First-principles data

Crystal; Space group; Case; Functional; Remark; Result
ZrCp(NMe2)3 adsorbed on α-cristobalite SiO2(101) with 4.9 Si-CH3 per nm²; -; coverage 0.61 per nm², intact; r2SCAN+rVV10; -; "closest-contact distance between adsorbate Zr and surface H atoms not bonded to each other 3.34 Å; largest change in d(Zr–C) from the free to the adsorbed molecule -0.053 Å; largest change in d(Zr–N) from the free to the adsorbed molecule 0.010 Å; largest change in d(C–N) from the free to the adsorbed molecule 0.010 Å"
3C-SiC; F-43m; Ru on C's site, neutral; DFT-PBEsol; from a small supercell, whose images affect the defect strongly; diagonal element of the isotropic on-site force-constant matrix of Ru 25.6 eV/Å²
periclase (MgO); -; niobium substituting for magnesium (Nb_Mg), neutral, 3 unpaired electrons; DFT-r2SCAN; -; diagonal element of the isotropic on-site force-constant matrix of Nb 23.3 eV/Å²
low-density amorphous InGaZnO4 (5.24 g/cm³); -; "O atom (bonded to 1 In, 1 Ga and 1 Zn; 3.54 Å from the defect) at an O vacancy holding one H (charge -1; as H on metal; the missing O was bonded to 2 Ga and 1 Zn; nearest metals Ga at 2.0 Å, Ga at 2.2 Å, In at 2.6 Å, Zn at 2.6 Å and Ga at 3.3 Å)"; DFT-r2SCAN; "such values missed their lab check; a learned potential made the glass; it may ionize in a larger cell; metals trap two of the electrons, and in HSE06 such forms are almost never as stable as charge +1"; "nuclear quadrupole coupling constant C_Q of ¹⁷O 6.31 MHz; electric field gradient asymmetry parameter 0.47"
reaction Ti(N(CH3)2)2(NH3)* → Ti(N(CH3)2)(NH3)* + N(CH3)2* on N/Ti-terminated TiN(100); -; -; harmonic transition-state theory on rev-vdW-DF2; "this method missed its lab check on barriers; a lower path, on which other bonds change too, may exist"; "log10 of the forward rate constant in s⁻¹ at 200 °C -4.6; log10 of the forward rate constant in s⁻¹ at 300 °C -1.5; log10 of the forward rate constant in s⁻¹ at 400 °C 0.7; log₁₀(k_−1/s⁻¹), reverse step, per site with θ = 1 for each reacting adsorbate, T = 300 °C 8.2"
bimolecular surface reaction of Al(CH3)3Cl and MoOCl3 adsorbates to Al(CH3)2Cl and MoO(CH3)Cl3 adsorbates on the (321) face of molybdenum; -; -; harmonic transition-state theory on rev-vdW-DF2; "this method missed its lab check on barriers; only an estimate, as no saddle converged; further bonds break past the saddle"; "log10 k_fwd (s⁻¹ per site, unit coverages) at 200 °C 4.2; log10 k_fwd (s⁻¹ per site, unit coverages) at 300 °C 5.8; log10 k_fwd (s⁻¹ per site, unit coverages) at 400 °C 6.9; log₁₀(k_−1/s⁻¹), reverse step, per site with θ = 1 for each reacting adsorbate, T = 300 °C 3.8"
rutile SnO2; P42/mnm; gallium–tantalum defect pair (Ga_Sn–Ta_Sn), charge 0, atom: Ga with 6 O at 1.97 to 2.16 Å, part of the defect; DFT-r2SCAN; -; Ga Bader charge q (ground state) 2.01 e
4-layer MoS2 with AbA BcB CbC AcA stacking; -; sites lettered from the bottom, anions in capitals; r2SCAN+rVV10; -; lattice parameter fixed to that of the isolated monolayer 3.171 Å
gas-phase protolysis Al(N(CH3)2)3 + CH3OH → Al(N(CH3)2)2(CH3O) + HN(CH3)2; -; -; ωB97X-D3(BJ); -; "Al-O bond length in the first product (bond formed by the reaction) 1.70 Å; Mayer bond order of the new Al-O bond in the first product 1.13; partial atomic charge (Hirshfeld) on Al in product 1 0.62 e; length of the newly formed H–N bond in the second product 1.01 Å; second-product Mayer bond order for the newly created H–N bond 0.98"
BaTiO3 crystallized in a perovskite lattice; -; (111) film clamped to the lattice of SrRuO3, space group R3m, pseudocubic axes a ≤ b ≤ c; PBEsol on r2SCAN+rVV10 geometries; not checked against measurements; "average Born effective charge of Ba along the a axis 2.81 e; ⟨Z*_bb⟩ of Ba 2.81 e; site-averaged BEC of Ba along c 2.81 e; average Born effective charge of Ti along the a axis 6.60 e; ⟨Z*_bb⟩ of Ti 6.60 e; site-averaged BEC of Ti along c 6.61 e"
gas-phase dissociation Pd(allyl)(NH2)⁺ → Pd(allyl)⁺ + NH2; -; -; ωB97M-V//ωB97X-D3(BJ); not checked against measurements; dissociation energy at 0 K 1.72 eV
Si(100)-(2×1), with one F on each dimer atom; -; "etch step (*Ge)2(*GeF)SiF + HF(g) → (*Ge)2SiF2 + *GeHF (HF breaking the Si-Ge dimer bond; Ge in place of three of the site's Si neighbours), 1.18 nm² cell"; transition-state theory on RPBE//r2SCAN+rVV10; r2SCAN+rVV10 missed its lab check on barriers; "log10 r (r in s⁻¹ per free site) from the gas phase at 1 Torr, 25 °C -18.3; log10 r (r in s⁻¹ per free site) from the gas phase at 1 Torr, 250 °C -9.1; log10 r (r in s⁻¹ per free site) from the gas phase at 1 Torr, 600 °C -4.2"